Simulation summary

compound; case; method; remark; result
(2,4-dimethylpentadienyl)(ethylcyclopentadienyl)ruthenium adsorbed on amorphous SiO2 with 4.1 Si-CH3 per nm²; undissociated, 0.69 molecules/nm²; RPBE-D3//r2SCAN+rVV10; "not checked against measurements; one small patch, and a learned potential made the glass"; Ead (negative values indicate attraction to the surface) -0.72 eV
a-InGaZnO4 (cooling rate 270 K/ps); O atom (bonded to 2 In and 1 Ga at 1.87 to 2.20 Å), defect-free, melt-quenched sample 2; r2SCAN with semicore states; "such values missed their lab check; a learned potential made the glass"; ¹⁷O NMR quadrupolar coupling parameter C_Q 6.03 MHz